Calculated properties

SiI₂OCH(CH₃)₂* → CH₃CH(CH₃)O* + SiI₂* on the Si/Ti-terminated C54-TiSi₂(131) surface, indexed with a < b < c | RPBE//rev-vdW-DF2 (remark: further bonds break past the saddle) | reaction barrier measured from the adsorbed reactant: 0.46 eV
reaction MoCp(CO)2(NO)* → MoCp(CO)(NO)* + CO* on Mo(111) | r2SCAN+rVV10//rev-vdW-DF2 (remark: the same calculation in rev-vdW-DF2 missed its lab check; an adsorbate's ring lies on the surface, and has nearly left its metal; it probably has a faster way to split) | reaction barrier measured from the adsorbed reactant: 0.14 eV
the reaction OC(O)CC(O)O* → CC(O)O* + CO2* on Pt(111) | optB88-vdW//rev-vdW-DF2 (remark: the same calculation in rev-vdW-DF2 missed its lab check) | reaction barrier measured from the adsorbed reactant: 0.75 eV
H elimination from adsorbed cyclo[CCHCHCHCH] to cyclo[CCCHCHCH]* and H* on the D0₂₃-ZrAl₃(110) surface terminated by Al | RPBE//rev-vdW-DF2 | reaction barrier measured from the adsorbed reactant: 1.26 eV
the reaction Rh(hfac)(CO)2* → Rh(CO)2* + hfac* on Rh(211) precovered with 11.2 B per nm², 1.78 nm² cell, hfac: hexafluoroacetylacetonate | r2SCAN+rVV10//rev-vdW-DF2 (remark: the same calculation in rev-vdW-DF2 missed its lab check on clean surfaces' barriers; the surface itself rearranges; DFT didn't follow the whole path; the slab's lower magnetic state isn't used) | reaction barrier measured from the adsorbed reactant: 0.85 eV | apparent activation barrier, referenced to the gas-phase reactant: -3.11 eV
the reaction CH3OH* → CH2OH* + H* on Ru(10-15) precovered with 8.9 CO per nm², 1.35 nm² cell | RPBE//rev-vdW-DF2 (remark: the barrier may be too high, as the path starts above the reactants' lowest state; the layer rearranges into a higher form than its reference, and a lower one may exist; the search may have missed a lower arrangement of the layer; the reactant is unbound in this method, so this means little) | reaction barrier measured from the adsorbed reactant: 0.97 eV
dissociation of adsorbed HI into adsorbed H and I on the Si-terminated (112) surface of tetragonal WSi₂ at an initial oxygen coverage of 14.5 atoms/nm², 1.24 nm² surface supercell | rev-vdW-DF2 (remark: this method missed its lab check on clean surfaces' barriers; the surface itself rearranges; the layer has a lower arrangement that the search missed; the barrier may be too high, as the path starts above the reactants' lowest state; the layer rearranges into a higher form than its reference, and a lower one may exist; may include a further rebuilding of the surface) | reaction barrier measured from the adsorbed reactant: 1.96 eV
dissociation of adsorbed AlH₂(N(CH₃)₂) into adsorbed AlH₂ and adsorbed N(CH₃)₂ on Al/Ru-terminated RuAl(110) | rev-vdW-DF2 (remark: this method missed its lab check) | reaction barrier measured from the adsorbed reactant: 1.05 eV | apparent activation barrier, referenced to the gas-phase reactant: -2.77 eV
reaction Co(iPr-dad)2* → Co(CH3CH(CH3)NCHCNCH(CH3)CH3)(iPr-dad)* + H* on Co/Si-terminated CoSi(100) precovered with 20.5 Co per nm², 1.56 nm² cell, iPr-dad: 1,4-diisopropyl-1,4-diazabutadiene | RPBE//rev-vdW-DF2 (remark: may include the slab's own magnetism; the surface itself rearranges; DFT didn't follow the whole path) | reaction barrier measured from the adsorbed reactant: 0.80 eV
the reaction SiF3N(CH3)2* → N(CH3)2* + SiF3* on Si/Ti-terminated Ti5Si3(0001) | r2SCAN+rVV10//rev-vdW-DF2 (remark: the same calculation in rev-vdW-DF2 missed its lab check; run without spin, with rev-vdW-DF2's change with spin added; the program warned about an electronic state) | reaction barrier measured from the adsorbed reactant: 0.68 eV | apparent activation barrier, referenced to the gas-phase reactant: -1.60 eV
the reaction IrCl(CO)3* → IrCl(CO)2* + CO* on Ir(111) precovered with 3.9 C2H5 per nm², 1.03 nm² cell | r2SCAN+rVV10//rev-vdW-DF2 (remark: the same calculation in rev-vdW-DF2 missed its lab check on clean surfaces' barriers; the layer rearranges into a higher form than its reference, and a lower one may exist; an adsorbed state may be short-lived; it may split as it lands) | reaction barrier measured from the adsorbed reactant: 0.24 eV
the reaction AlCl3* → AlCl2* + Cl* on Al-terminated Al3Ti(110) precovered with 8.6 CH3 per nm², 1.4 nm² cell | r2SCAN+rVV10//rev-vdW-DF2 (remark: the same calculation in rev-vdW-DF2 missed its lab check on clean surfaces' barriers; the surface itself rearranges; the layer rearranges into a lower form than its reference; an adsorbed state may be short-lived; the layer has a lower arrangement that the search missed; the barrier may be far too high, as the path may not begin at the reactant's lowest pose; counts from the reactant's rearranged layer; the top may be too high, as its layer is in a higher form than the reactant's; the layer is metastable; only an estimate, as no saddle converged) | reaction barrier measured from the adsorbed reactant: 1.91 eV
reaction Ni(EtCp)2* → Ni(cyclo[C(CHCH3)CHCHCHCH])(EtCp)* + H* on Al/Ni-terminated NiAl(110) precovered with 11.0 H per nm², 1.64 nm² surface supercell | r2SCAN+rVV10//rev-vdW-DF2 (remark: the same calculation in rev-vdW-DF2 missed its lab check on clean surfaces' barriers) | reaction barrier measured from the adsorbed reactant: 1.36 eV | apparent activation barrier, referenced to the gas-phase reactant: 0.46 eV | ΔΔE_TS (covered − clean, each vs. gas phase): 0.37 eV
reaction iPr-amd* → CH3CH(CH3)NCCH3* + CH3CH(CH3)N* on Co/Si-terminated CoSi2(110), iPr-amd: N,N'-diisopropylacetamidinate | RPBE//rev-vdW-DF2 | reaction barrier measured from the adsorbed reactant: 0.91 eV
adsorbed AlCl₃ → adsorbed AlCl₂ + adsorbed Cl on η2-CuAl(001) with Al/Cu termination, lattice axes labelled so that b < c < a | r2SCAN+rVV10//rev-vdW-DF2 (remark: the same calculation in rev-vdW-DF2 missed its lab check) | reaction barrier measured from the adsorbed reactant: 0.76 eV | apparent activation barrier, referenced to the gas-phase reactant: -1.62 eV
reaction Si₂H₆* → 2 SiH₃* on Si-terminated Mo₃Si(110) precovered with 3.0 CO per nm², 1.35 nm² surface supercell | r2SCAN+rVV10//rev-vdW-DF2 (remark: the same calculation in rev-vdW-DF2 missed its lab check on clean surfaces' barriers; an adsorbate has partly split) | reaction barrier measured from the adsorbed reactant: 0.15 eV
elementary step Hf(NH₂)Br₄* → HfBr₄* + NH₂* on HfN(100) with mixed Hf/N termination | r2SCAN+rVV10//rev-vdW-DF2 (remark: the same calculation in rev-vdW-DF2 missed its lab check) | reaction barrier measured from the adsorbed reactant: 1.12 eV
elementary step Rh(CH₂CHCH₂)(CO)₂* → Rh(CH₂CHCH₂)(CO)* + CO* on RhAl(110) (Al/Rh termination) precovered with 2.0 CH₂CHCH₂ per nm², 1.01 nm² surface supercell | optB88-vdW//rev-vdW-DF2 (remark: the same calculation in rev-vdW-DF2 missed its lab check on clean surfaces' barriers) | reaction barrier measured from the adsorbed reactant: 0.28 eV | apparent activation barrier, referenced to the gas-phase reactant: -2.51 eV | ΔΔE_TS (covered − clean, each vs. gas phase): 0.12 eV
surface reaction CH₃CH₂CH₂CH₃* → CH₃CH₂CH₂CH₂* + H* over θ-CuAl₂(101) (Al/Cu termination) | optB88-vdW//rev-vdW-DF2 (remark: the same calculation in rev-vdW-DF2 missed its lab check) | reaction barrier measured from the adsorbed reactant: 1.65 eV | apparent activation barrier, referenced to the gas-phase reactant: 1.22 eV
reaction Zr(cyclo[CCHCHCHCH])CpCl2* → ZrCpCl2* + cyclo[CCHCHCHCH]* on Si-terminated ZrSi2(021) (axes c < a < b) | RPBE//rev-vdW-DF2 (remark: the saddle has no imaginary mode on a rigid slab; the barrier may be too low, as DFT didn't follow the whole path; DFT didn't follow the whole path) | reaction barrier measured from the adsorbed reactant: 1.50 eV
reaction SiH4* → SiH3* + H* on Si-terminated IrSi(011) (axes b < a < c) precovered with 4.4 PF3 per nm², 1.57 nm² surface supercell | RPBE//rev-vdW-DF2 (remark: the saddle is mainly another motion than the bond's breaking; the reactant is unbound in this method, so this means little) | reaction barrier measured from the adsorbed reactant: 0.59 eV
dissociation of adsorbed cyclo[C(CH₃)(SiI)CHCHCHCH] into adsorbed MeCp and adsorbed SiI on Si-terminated HfSi(210), with axes b < c < a | optB88-vdW//rev-vdW-DF2 (remark: the same calculation in rev-vdW-DF2 missed its lab check) | reaction barrier measured from the adsorbed reactant: 0.55 eV
dissociation of adsorbed SiBrCl into adsorbed SiBr and Cl on Mo/Si-terminated tetragonal MoSi₂(110) | rev-vdW-DF2 (remark: this method missed its lab check; the saddle is mainly another motion than the bond's breaking) | reaction barrier measured from the adsorbed reactant: 0.22 eV
reaction TaBr₅* → TaBr₄* + Br* on Al-terminated Al₃Ta(110) precovered with 3.6 CH₃CH(CH₂)CH₃ per nm², 1.4 nm² surface supercell | optB88-vdW//rev-vdW-DF2 (remark: the same calculation in rev-vdW-DF2 missed its lab check on clean surfaces' barriers; the layer rearranges into a higher form than its reference, and a lower one may exist) | reaction barrier measured from the adsorbed reactant: 0.47 eV